Computed values

r2SCAN+rVV10 run on a 3-atom Mo cluster on Si(111), with one CH3 on each top Si atom, lowest form found, unreacted with the surface (remark: this method missed its lab check; an atom lies within the surface; includes the cost of raising sunken adatoms to the surface; rests on an intact structure that is metastable against reacting with the surface) finished: −E_form per atom of the adsorbed cluster, relative to isolated adatoms (positive = stable) = -0.23 eV, adatom detachment energy (one atom, final state an isolated adatom) = 0.08 eV
HSE06 on r2SCAN geometries run on InGaZnO4 (amorphous, low density, 5.53 g/cm³), Zn atom (bonded to 4 O; to 5 O without the defect; 3.78 Å from the defect) at interstitial H (charge -1; as a hydroxyl; nearest metals Zn at 2.3 Å, In at 2.6 Å, Zn at 2.9 Å, In at 2.9 Å and Ga at 2.9 Å) (remark: such values missed their lab check; a learned potential made the glass; metals trap two of the electrons, and in HSE06 such forms are almost never as stable as charge +1) finished: ⁶⁷Zn quadrupole coupling C_Q (eQV_zz/h) = 28.3 MHz
RPBE//rev-vdW-DF2 run on CH2NH2* ⟶ CHNH2* + H* at the Si-terminated (011) facet of PtSi (lattice constants b < a < c) (remark: not checked against measurements) finished: ΔE_rxn (species adsorbed separately) = 0.14 eV
LAK on r2SCAN geometries run on amorphous ternary oxide containing indium and zinc in a mole ratio of 1 to 3, O atom (bonded to 2 In and 2 Zn; 3.69 Å from the defect) at an O vacancy holding one H (charge +1; as H on metal; the missing O was bonded to 4 Zn; nearest metals Zn at 1.7 Å, Zn at 2.0 Å, Zn at 2.4 Å, Zn at 2.6 Å and Zn at 3.4 Å) (remark: such values missed their lab check; a learned potential made the glass; includes a lasting rearrangement of the glass) finished: ¹⁷O NMR quadrupolar coupling parameter C_Q = 1.89 MHz